Calculated properties

r2SCAN run on NaLiGeP2 [P2/m] finished: crystal density = 2.78 g/cm³, decomposition energy ΔEd (compound minus competing phases) = 37 meV/atom, cohesive energy = 3.10 eV per atom
r2SCAN+rVV10 run on HgPt2Se2S2 [P2/m] finished: crystal density = 8.53 g/cm³, decomposition energy ΔEd (compound minus competing phases) = 54 meV/atom, cohesive energy = 3.87 eV per atom
r2SCAN run on GdFeNi4 [Pmma] finished: crystal density = 9.01 g/cm³, decomposition energy ΔEd (compound minus competing phases) = 10 meV/atom, cohesive energy = 4.81 eV per atom, D(EF) = 0.59 per eV per atom
r2SCAN run on MgBe2V2O8 [P-3] finished: crystal density = 3.15 g/cm³, decomposition energy ΔEd (compound minus competing phases) = 13 meV/atom, cohesive energy = 5.94 eV per atom
r2SCAN run on TlCuCd2Sb2Se2S4 [I-4] finished: crystal density = 5.36 g/cm³, decomposition energy ΔEd (compound minus competing phases) = 23 meV/atom, cohesive energy = 3.00 eV per atom
r2SCAN+rVV10 run on Cs3KSe4 [Immm] finished: crystal density = 3.76 g/cm³, decomposition energy ΔEd (compound minus competing phases) = 76 meV/atom, cohesive energy = 2.84 eV per atom
r2SCAN run on Ba4Bi2ScTaO12 [P2/m] finished: crystal density = 7.52 g/cm³, decomposition energy ΔEd (compound minus competing phases) = 37 meV/atom, cohesive energy = 5.65 eV per atom
r2SCAN run on Y5RhAu9 [Cm] finished: crystal density = 12.47 g/cm³, decomposition energy ΔEd (compound minus competing phases) = 37 meV/atom, cohesive energy = 4.66 eV per atom, D(EF) = 0.36 per eV per atom
r2SCAN+rVV10 run on MgMo2N4H2 [P-3m1] finished: crystal density = 5.82 g/cm³, decomposition energy ΔEd (compound minus competing phases) = -1 meV/atom, cohesive energy = 5.00 eV per atom
r2SCAN run on Ni3Ge2 [Cmcm] finished: crystal density = 8.76 g/cm³, decomposition energy ΔEd (compound minus competing phases) = 25 meV/atom, cohesive energy = 4.59 eV per atom, D(EF) = 0.35 per eV per atom
r2SCAN run on LaCuTe2 [I-42d] finished: crystal density = 6.66 g/cm³, decomposition energy ΔEd (compound minus competing phases) = 214 meV/atom, cohesive energy = 4.10 eV per atom, D(EF) = 0.13 per eV per atom
r2SCAN+rVV10 run on KAsS2 [C2/c] finished: crystal density = 2.69 g/cm³, decomposition energy ΔEd (compound minus competing phases) = 36 meV/atom, cohesive energy = 3.28 eV per atom